We ran DFT-r2SCAN on Sc₃AsSe (space group P4/nmm) (remark: the magnetic order is undecided) and found that its maximum local moment m_max is 0.31 μB, its net magnetization is 0.05 T, its modulus of the electron spin polarization P(E_F) is 15 % and its energy change from FM to the most stable non-FM ordering is 1 meV per magnetic atom. When BiV₂ (space group I4/mmm) is calculated with DFT-r2SCAN, the maximum local moment m_max is 1.58 μB, the net magnetization is 0.00 T and the modulus of the electron spin polarization P(E_F) is 0.00 %. We ran r2SCAN+U on Ga₂FeO₄ (space group I4₁/amd) and found that its maximum local moment m_max is 3.34 μB, its net magnetization is 0.00 T and its energy change from FM to the most stable non-FM ordering is -13 meV per magnetic atom. When Mg3Fe8Ti(SO4)8F8 (space group P1) is calculated with r2SCAN+U (remark: the magnetic order is undecided), the maximum local moment m_max is 3.49 μB, the net magnetization is 0.03 T and the energy change from FM to the most stable non-FM ordering is -15 meV per magnetic atom. When IrAgO₃ (space group Pmma) is calculated with DFT-r2SCAN (remark: the magnetic order is undecided), the maximum local moment m_max is 0.11 μB, the modulus of the electron spin polarization P(E_F) is 10 % and the energy change from FM to the most stable non-FM ordering is 1 meV per magnetic atom. We ran DFT-r2SCAN on VCo₂Ge (space group Fm-3m) and found that its maximum local moment m_max is 1.20 μB, its net magnetization is 0.75 T, its modulus of the electron spin polarization P(E_F) is 100 % and its energy change from FM to the most stable non-FM ordering is 94 meV per magnetic atom. We ran r2SCAN+rVV10 on VTiSe₄ (space group P2/m) and found that its maximum local moment m_max is 1.32 μB, its net magnetization is 0.11 T, its modulus of the electron spin polarization P(E_F) is 59 % and its energy change from FM to the most stable non-FM ordering is 5 meV per magnetic atom. When In₁₇GdSiSe₈S₉ (space group R3m) is calculated with r2SCAN+rVV10 (remark: the magnetic order is undecided), the maximum local moment m_max is 6.97 μB, the net magnetization is 0.07 T and the energy change from FM to the most stable non-FM ordering is 0.0 meV per magnetic atom. We ran DFT-r2SCAN on SnFeTh (space group F-43m) and found that its maximum local moment m_max is 2.30 μB, its net magnetization is 0.00 T and its energy change from FM to the most stable non-FM ordering is -120 meV per magnetic atom. We ran DFT-r2SCAN on Co9Ge2Si (space group Immm) and found that its maximum local moment m_max is 1.99 μB, its net magnetization is 1.19 T, its modulus of the electron spin polarization P(E_F) is 29 % and its energy change from FM to the most stable non-FM ordering is 121 meV per magnetic atom. When Mo₃Sb₄Te₃ (space group Im-3m) is calculated with r2SCAN+rVV10, the maximum local moment m_max is 0.30 μB, the net magnetization is 0.05 T, the modulus of the electron spin polarization P(E_F) is 73 % and the energy change from FM to the most stable non-FM ordering is 11 meV per magnetic atom. When MnIn31As31Se (space group R3m) is calculated with r2SCAN+rVV10, the maximum local moment m_max is 4.17 μB, the net magnetization is 0.00 T and the energy change from FM to the most stable non-FM ordering is -2 meV per magnetic atom. When VAl₃O₆ (space group R3) is calculated with DFT-r2SCAN, the maximum local moment m_max is 1.51 μB, the net magnetization is 0.00 T and the energy change from FM to the most stable non-FM ordering is -3 meV per magnetic atom. We ran DFT-r2SCAN on Rh₁₆Sr₅O₃₂ (space group P1) (remark: the magnetic order is undecided) and found that its maximum local moment m_max is 0.18 μB, its net magnetization is 0.00 T, its modulus of the electron spin polarization P(E_F) is 1 % and its energy change from FM to the most stable non-FM ordering is -2 meV per magnetic atom. When CrCo4GeB2 (space group I4/mcm) is calculated with DFT-r2SCAN, the maximum local moment m_max is 2.03 μB, the net magnetization is 0.00 T, the modulus of the electron spin polarization P(E_F) is 0.00 % and the energy change from FM to the most stable non-FM ordering is -4.2 meV per magnetic atom. We ran DFT-r2SCAN on Ni15OsIr2Zn2 (space group R-3m) and found that its maximum local moment m_max is 0.80 μB, its net magnetization is 0.61 T, its modulus of the electron spin polarization P(E_F) is 52 % and its energy change from FM to the most stable non-FM ordering is 29 meV per magnetic atom.